Relaxed structures from a DFT study of In on B's site at the As core of the 30° Shockley partial in BAs (F-43m)

They can include metastable forms and reference structures, such as a clean host or a free molecule. Learned potentials proposed many of the starting structures, and made any amorphous part.

The defect in the dipole's cell (As288B287In), relaxed in r2SCAN:
576
Lattice="18.0959 -16.6167 0.8433 17.1672 16.6167 -0.6945 0 0 13.5337" pbc="T T T"
As 10.577 7.982 -0.265
As 22.323 7.936 -0.15
B 24.264 8.64 -0.218
B 12.545 8.654 -0.168
B 14.582 3.105 -0.057
As 14.531 5.178 -0.114
As 20.404 5.177 -0.095
B 16.487 5.863 -0.092
B 22.342 5.874 -0.141
As 16.467 7.934 -0.105
B 18.421 8.617 -0.101
As 12.555 10.731 -0.147
As 18.423 10.685 -0.077
B 14.528 11.403 -0.084
B 20.374 11.362 -0.096
As 18.516 2.414 -0.023
B 20.45 3.11 -0.049
As 20.394 13.425 -0.035
As 14.571 13.476 -0.016
B 16.543 14.167 0.01
B 12.762 0.336 0.093
B 18.605 0.343 0.062
B 10.939 -2.462 0.247
B 22.658 -2.405 0.222
As 10.836 -0.396 0.159
As 24.714 -5.845 0.38
B 9.035 -5.247 0.397
As 9.028 -3.184 0.385
As 26.69 -3.013 0.421
As 7.091 -5.929 0.492
B 26.687 -5.124 0.471
B 5.173 -2.538 0.647
B 28.711 -2.372 0.774
B 3.308 0.347 0.872
As 5.128 -0.498 1.032
As 34.756 -0.355 0.98
B 32.846 0.353 1.022
As 3.557 2.441 1.02
As 28.855 -0.295 1.155
B 5.542 3.211 1.154
As 5.584 5.261 1.204
B 29.118 3.182 1.295
As 29.144 5.229 1.321
B 7.594 5.881 1.33
B 25.257 5.907 1.437
As 25.246 7.953 1.441
B 9.576 8.676 1.393
As 9.634 2.38 1.511
As 27.184 2.52 1.484
As 11.571 5.18 1.499
As 23.326 5.191 1.537
As 13.522 7.949 1.541
As 21.439 2.42 1.643
B 11.607 3.093 1.568
B 23.364 3.126 1.58
As 17.476 5.174 1.608
B 13.537 5.869 1.56
B 19.422 5.861 1.597
As 19.398 7.926 1.586
B 15.487 8.63 1.583
B 21.345 8.61 1.556
As 15.495 10.705 1.609
As 21.34 10.668 1.578
B 17.458 11.389 1.626
As 25.4 -0.294 1.75
B 21.536 0.35 1.727
As 15.585 2.413 1.656
B 17.527 3.105 1.656
As 17.491 13.464 1.69
B 19.445 14.159 1.682
B 17.749 -13.472 1.85
As 13.777 -0.36 1.778
As 19.605 -0.347 1.759
B 9.784 0.31 1.837
B 15.697 0.342 1.754
As 15.791 -14.173 1.857
As 17.8 -11.401 1.909
B 19.762 -10.708 1.93
B 15.871 -7.945 1.943
As 15.856 -5.877 1.929
B 17.801 -5.183 1.92
As 11.925 -3.148 1.93
As 17.758 -3.113 1.869
B 13.849 -2.433 1.872
B 19.701 -2.418 1.868
B 13.919 -10.7 1.957
As 13.925 -8.639 1.972
As 19.782 -8.632 1.951
B 21.744 -7.937 1.998
As 21.739 -5.862 1.975
B 11.954 -5.216 1.975
B 23.703 -5.166 2.037
As 23.67 -3.088 1.964
B 25.623 -2.355 2.021
As 25.703 -8.64 2.146
B 10.031 -7.99 2.055
As 10.025 -5.943 2.052
B 8.037 -2.565 2.142
As 27.683 -5.844 2.21
B 6.121 -5.286 2.224
B 27.169 0.569 2.171
As 6.119 -3.246 2.282
B 29.669 -5.187 2.377
As 29.707 -3.109 2.452
B 31.71 -2.439 2.528
As 8.012 -0.558 2.52
As 2.327 -0.355 2.529
B 6.197 0.331 2.579
B 0.426 0.355 2.569
As 31.899 -0.354 2.7
B 30.025 0.348 2.778
As 6.52 2.41 2.811
As 30.083 2.449 2.927
B 28.172 5.923 3.031
B 8.57 3.041 3.108
B 26.212 3.284 3.135
As 8.578 5.151 3.068
As 26.212 5.287 3.127
As 10.558 7.959 3.12
B 10.559 5.86 3.155
B 22.347 5.866 3.242
As 22.325 7.925 3.233
B 12.533 8.641 3.218
B 24.273 8.604 3.169
As 12.545 10.726 3.241
As 12.636 2.407 3.299
As 24.33 2.457 3.275
B 14.585 3.107 3.324
B 20.455 3.105 3.333
As 14.534 5.179 3.27
As 20.407 5.172 3.288
B 16.489 5.866 3.291
As 16.469 7.937 3.278
B 18.424 8.622 3.282
As 18.427 10.693 3.306
B 14.521 11.4 3.304
B 20.379 11.379 3.286
As 20.399 13.452 3.345
B 12.799 0.334 3.447
B 18.616 0.343 3.444
B 24.365 0.368 3.388
As 18.519 2.413 3.36
As 14.562 13.476 3.376
B 16.534 14.167 3.402
As 18.698 -14.171 3.534
B 16.766 -2.422 3.547
As 10.9 -0.385 3.514
As 16.681 -0.351 3.462
As 22.482 -0.335 3.456
B 14.849 -13.465 3.576
B 20.68 -13.47 3.56
As 14.884 -11.398 3.628
As 20.734 -11.393 3.627
B 16.834 -10.706 3.611
As 16.847 -8.636 3.631
B 18.8 -7.944 3.638
As 18.789 -5.873 3.622
B 14.873 -5.189 3.619
B 20.741 -5.179 3.646
As 14.831 -3.121 3.571
As 20.699 -3.109 3.586
B 10.941 -2.474 3.622
B 22.645 -2.404 3.609
B 22.702 -10.678 3.712
As 11.007 -8.647 3.736
As 22.729 -8.61 3.718
B 12.949 -7.952 3.674
As 12.935 -5.891 3.661
B 24.71 -7.937 3.804
As 24.716 -5.844 3.765
B 9.058 -5.312 3.771
As 9.055 -3.288 3.76
As 26.704 -3.027 3.799
As 7.102 -5.966 3.878
B 26.692 -5.13 3.853
B 5.175 -2.48 4
B 27.228 0.565 3.994
B 28.735 -2.39 4.137
As 5.22 -0.373 4.202
B 3.33 0.354 4.231
As 34.73 -0.354 4.399
As 28.982 -0.318 4.416
B 32.813 0.352 4.442
As 3.544 2.44 4.406
B 5.549 3.124 4.493
B 29.136 3.189 4.642
As 5.595 5.205 4.558
As 27.216 2.512 4.714
As 29.15 5.232 4.689
B 7.583 5.864 4.712
As 25.248 7.947 4.85
B 9.569 8.667 4.778
As 9.652 2.366 4.884
B 11.613 3.093 4.946
As 11.57 5.173 4.88
As 23.325 5.19 4.93
B 13.535 5.867 4.941
B 25.257 5.905 4.853
As 13.521 7.944 4.923
B 21.347 8.614 4.936
As 25.526 -0.278 5.01
As 15.583 2.413 5.039
As 21.436 2.42 5.035
B 17.527 3.104 5.038
B 23.359 3.127 4.971
As 17.476 5.174 4.991
B 19.423 5.862 4.979
As 19.4 7.929 4.968
B 15.487 8.628 4.966
As 15.497 10.702 4.991
As 21.344 10.676 4.955
B 17.46 11.389 5.009
As 8.094 -0.569 5.133
B 15.688 0.342 5.141
B 21.52 0.35 5.133
As 17.497 13.463 5.072
B 19.455 14.16 5.064
B 17.744 -13.47 5.243
As 13.758 -0.362 5.169
As 19.599 -0.347 5.157
B 9.908 0.311 5.178
As 15.783 -14.173 5.25
As 17.796 -11.398 5.297
B 13.922 -10.697 5.334
B 19.759 -10.705 5.318
As 19.781 -8.629 5.338
B 15.871 -7.944 5.325
As 15.857 -5.878 5.311
B 17.801 -5.183 5.303
As 11.921 -3.148 5.316
As 17.758 -3.114 5.252
As 23.683 -3.076 5.343
B 13.846 -2.434 5.257
B 19.699 -2.417 5.253
As 13.928 -8.638 5.352
B 21.743 -7.928 5.388
As 21.741 -5.854 5.362
B 11.953 -5.216 5.362
B 23.709 -5.158 5.419
B 8.073 -2.58 5.445
B 25.647 -2.341 5.385
As 25.697 -8.653 5.528
B 10.031 -7.991 5.455
As 10.025 -5.943 5.453
As 27.676 -5.848 5.596
B 6.124 -5.27 5.588
As 6.133 -3.218 5.628
B 29.659 -5.186 5.767
As 29.691 -3.101 5.847
B 6.35 0.313 5.821
B 31.685 -2.433 5.92
As 2.381 -0.361 5.898
B 0.472 0.351 5.941
As 31.788 -0.341 6.114
B 29.845 0.384 6.199
As 6.556 2.387 6.172
As 30.03 2.465 6.317
As 8.582 5.141 6.446
B 28.183 5.893 6.41
B 8.583 3.029 6.483
B 26.273 3.11 6.508
As 26.249 5.19 6.504
B 10.559 5.855 6.536
As 10.558 7.953 6.502
B 24.267 8.628 6.545
B 22.343 5.871 6.625
As 22.324 7.931 6.615
B 12.532 8.636 6.599
As 12.546 10.72 6.62
B 24.514 0.381 6.737
As 12.629 2.402 6.683
As 18.518 2.414 6.742
As 24.352 2.438 6.651
B 14.582 3.104 6.708
B 20.451 3.109 6.717
As 14.531 5.177 6.652
As 20.404 5.176 6.671
B 16.488 5.864 6.674
As 16.468 7.936 6.661
B 18.425 8.621 6.665
As 18.429 10.693 6.688
B 14.522 11.397 6.682
B 20.385 11.378 6.667
As 20.415 13.453 6.722
As 16.688 -0.352 6.84
As 22.561 -0.335 6.818
B 12.76 0.332 6.847
B 18.609 0.343 6.824
As 14.565 13.471 6.751
B 16.534 14.166 6.775
As 18.706 -14.174 6.916
B 20.68 -13.473 6.947
B 16.768 -2.423 6.928
As 10.831 -0.397 6.913
B 14.824 -13.469 6.964
As 14.873 -11.399 7.013
As 20.735 -11.4 7.009
B 16.826 -10.706 6.996
As 16.843 -8.635 7.015
B 18.797 -7.942 7.022
As 12.939 -5.899 7.041
As 18.789 -5.869 7.006
B 14.876 -5.194 7
B 20.742 -5.17 7.029
As 14.836 -3.126 6.95
As 20.703 -3.1 6.968
B 10.937 -2.466 7.008
B 22.657 -2.403 6.989
B 22.712 -10.715 7.077
As 11.012 -8.676 7.115
As 22.734 -8.63 7.091
B 12.95 -7.962 7.055
As 24.712 -5.847 7.148
As 9.028 -3.195 7.145
B 24.709 -7.944 7.185
B 9.039 -5.257 7.154
B 26.685 -5.126 7.239
As 26.689 -3.014 7.189
As 7.096 -5.947 7.252
B 5.21 -2.495 7.363
B 28.708 -2.373 7.542
As 5.352 -0.401 7.475
B 3.41 0.336 7.578
As 34.735 -0.355 7.74
B 32.832 0.355 7.786
As 3.561 2.426 7.779
As 28.851 -0.295 7.925
B 5.562 3.105 7.863
As 5.601 5.193 7.931
B 29.116 3.183 8.064
As 29.143 5.23 8.089
B 7.587 5.857 8.091
B 25.257 5.904 8.205
As 25.247 7.949 8.207
B 9.57 8.665 8.158
As 9.634 2.352 8.271
As 27.184 2.519 8.253
B 11.606 3.083 8.33
B 23.364 3.125 8.347
As 11.566 5.167 8.264
As 23.326 5.189 8.304
B 13.533 5.864 8.324
As 13.519 7.943 8.306
B 15.485 8.627 8.348
B 21.345 8.608 8.319
As 21.341 10.665 8.338
As 15.589 2.413 8.42
As 21.439 2.42 8.41
B 17.529 3.105 8.421
As 17.477 5.174 8.374
B 19.422 5.86 8.363
As 19.398 7.925 8.351
As 15.494 10.703 8.373
B 17.457 11.388 8.39
As 17.492 13.462 8.449
B 19.449 14.155 8.437
As 13.8 -0.361 8.526
As 19.604 -0.346 8.525
As 25.399 -0.293 8.518
B 15.711 0.342 8.509
B 21.535 0.35 8.494
As 15.788 -14.172 8.624
B 17.746 -13.469 8.618
As 17.757 -3.112 8.635
B 13.857 -2.435 8.633
B 19.7 -2.416 8.635
B 9.837 0.293 8.601
As 17.797 -11.398 8.677
B 13.917 -10.7 8.725
B 19.759 -10.707 8.697
As 13.925 -8.638 8.74
As 19.78 -8.631 8.719
B 15.869 -7.944 8.711
As 15.856 -5.877 8.696
As 21.737 -5.859 8.74
B 11.959 -5.222 8.736
B 17.8 -5.182 8.687
As 11.935 -3.154 8.688
As 23.669 -3.087 8.731
B 10.036 -8.003 8.814
B 21.742 -7.933 8.76
As 10.034 -5.963 8.805
B 23.702 -5.165 8.803
B 25.621 -2.354 8.788
As 25.699 -8.657 8.909
B 8.058 -2.608 8.894
B 27.168 0.569 8.941
As 27.68 -5.851 8.975
B 6.123 -5.293 8.968
As 6.126 -3.257 9.004
B 29.666 -5.192 9.144
As 29.706 -3.112 9.219
As 8.076 -0.598 9.239
As 2.352 -0.36 9.238
B 6.258 0.304 9.192
B 31.708 -2.441 9.295
B 0.441 0.351 9.292
As 31.897 -0.355 9.467
B 30.023 0.348 9.547
As 6.541 2.384 9.568
As 30.082 2.45 9.695
As 8.581 5.142 9.831
B 28.171 5.923 9.8
B 8.58 3.028 9.87
B 26.211 3.285 9.904
As 26.211 5.288 9.896
B 10.56 5.857 9.92
As 10.558 7.956 9.885
B 24.27 8.607 9.933
As 24.329 2.457 10.043
As 14.536 5.18 10.034
B 22.347 5.866 10.009
As 16.467 7.934 10.044
As 22.324 7.925 9.999
B 12.533 8.64 9.984
B 18.42 8.616 10.047
As 12.546 10.725 10.006
B 20.368 11.358 10.047
As 12.646 2.407 10.061
As 18.519 2.414 10.127
B 14.59 3.109 10.089
B 20.455 3.106 10.1
As 20.407 5.173 10.054
B 16.489 5.865 10.056
As 18.42 10.682 10.07
B 14.523 11.4 10.069
As 20.386 13.417 10.097
As 14.566 13.475 10.141
As 10.988 -0.385 10.248
As 16.682 -0.351 10.229
As 22.48 -0.335 10.223
B 12.857 0.337 10.194
B 18.616 0.344 10.211
B 24.363 0.369 10.156
B 16.542 14.165 10.164
As 18.703 -14.176 10.293
B 14.849 -13.465 10.344
B 20.689 -13.48 10.323
As 14.833 -3.12 10.338
B 16.767 -2.421 10.314
As 14.883 -11.397 10.396
As 20.736 -11.401 10.386
B 16.833 -10.706 10.379
B 22.706 -10.695 10.44
As 16.846 -8.635 10.399
B 12.949 -7.951 10.442
B 18.799 -7.943 10.405
As 12.935 -5.891 10.429
As 18.788 -5.872 10.389
B 14.873 -5.189 10.387
B 20.74 -5.178 10.412
As 20.697 -3.108 10.353
B 10.962 -2.483 10.381
B 22.644 -2.404 10.376
As 11.007 -8.647 10.504
As 22.732 -8.619 10.462
As 24.715 -5.846 10.528
B 9.072 -5.353 10.52
As 9.083 -3.348 10.496
B 24.71 -7.941 10.562
As 7.101 -5.961 10.638
B 26.692 -5.131 10.618
As 26.704 -3.028 10.565
B 5.157 -2.551 10.701
As 5.134 -0.496 10.693
B 27.228 0.565 10.765
B 28.736 -2.39 10.904
B 3.312 0.334 10.937
As 34.753 -0.357 11.147
As 28.983 -0.318 11.185
B 32.83 0.35 11.199
As 3.561 2.427 11.166
B 5.561 3.171 11.238
As 5.589 5.239 11.293
B 29.136 3.191 11.41
As 27.215 2.512 11.482
As 29.15 5.234 11.458
B 7.594 5.878 11.471
B 9.575 8.675 11.542
As 11.578 5.181 11.646
B 25.255 5.91 11.621
As 25.244 7.955 11.619
As 8.341 -0.688 11.716
As 9.663 2.368 11.652
B 11.62 3.098 11.711
B 23.358 3.128 11.739
As 23.323 5.192 11.698
B 13.541 5.87 11.706
B 19.423 5.862 11.746
As 13.525 7.948 11.69
As 19.399 7.929 11.734
B 15.489 8.628 11.731
B 21.348 8.615 11.703
As 21.344 10.678 11.721
As 25.525 -0.279 11.778
As 15.584 2.414 11.808
As 21.435 2.421 11.802
B 17.527 3.105 11.806
As 17.476 5.174 11.758
As 15.498 10.702 11.757
B 17.461 11.385 11.774
As 17.501 13.46 11.837
B 19.463 14.146 11.827
As 13.767 -0.36 11.941
As 19.596 -0.347 11.926
B 10.033 0.307 11.906
B 15.693 0.343 11.913
B 21.518 0.35 11.901
As 15.788 -14.175 12.014
B 17.749 -13.476 12.006
As 17.756 -3.113 12.02
B 13.849 -2.433 12.026
B 19.698 -2.418 12.021
As 17.8 -11.402 12.061
B 13.922 -10.697 12.102
B 19.763 -10.71 12.08
As 13.927 -8.637 12.121
As 19.783 -8.633 12.102
B 15.871 -7.943 12.093
B 21.746 -7.937 12.144
As 15.856 -5.877 12.079
As 21.743 -5.859 12.123
B 11.953 -5.216 12.131
B 17.8 -5.183 12.071
As 11.924 -3.147 12.085
As 23.683 -3.077 12.109
B 10.03 -7.99 12.226
As 10.025 -5.945 12.224
B 23.71 -5.16 12.183
B 8.121 -2.642 12.173
B 25.647 -2.342 12.151
As 25.701 -8.643 12.289
As 27.679 -5.843 12.36
B 6.124 -5.251 12.355
As 6.134 -3.19 12.382
B 29.663 -5.182 12.532
As 29.696 -3.099 12.613
B 31.692 -2.432 12.686
As 2.397 -0.373 12.652
B 0.487 0.344 12.698
In 6.374 0.375 12.674
As 31.804 -0.341 12.877
B 29.856 0.383 12.964
As 6.617 2.764 13.019
As 30.034 2.465 13.083
As 8.635 5.215 13.216
B 28.182 5.897 13.18
B 8.657 3.14 13.262
B 26.272 3.112 13.275
As 26.247 5.193 13.272
B 10.592 5.903 13.304
As 24.351 2.439 13.418
B 24.513 0.38 13.504
As 12.628 2.406 13.454
As 16.682 -0.351 13.615
As 22.561 -0.336 13.584
As 18.713 -14.179 13.68
B 14.828 -13.471 13.729
B 20.686 -13.48 13.708
As 14.833 -3.123 13.722
As 20.704 -3.104 13.734
B 16.766 -2.423 13.698
As 14.876 -11.4 13.779
As 20.739 -11.402 13.772
B 16.83 -10.709 13.761
B 22.711 -10.705 13.84
As 16.845 -8.636 13.781
B 12.949 -7.959 13.825
B 18.8 -7.944 13.788
As 12.936 -5.896 13.812
As 18.79 -5.871 13.772
B 14.873 -5.192 13.77
B 20.744 -5.177 13.795
As 11.01 -8.67 13.889
As 22.734 -8.624 13.855
B 24.711 -7.941 13.949
